- D03 trimanganese silicide, -3.6% [001] uniaxial strain, lateral dimensions fixed: rVV10 (remark: doubtful) magnetic moment 0.26 μB per atom